DFT results

acetone adsorbed on bare cubic TaN(100), distorted, coverage 0.65 per nm², intact | r2SCAN+rVV10 (remark: the thin slab distorts; the surface is metastable, as it has a lower form) | shortest bond from adsorbate C to surface Ta: 2.29 Å | shortest bond from adsorbate O to surface Ta: 1.91 Å | largest change in C-O bond length on adsorption: 0.275 Å | largest change in C-C bond length on adsorption: 0.012 Å | largest change in C-H bond length on adsorption: 0.010 Å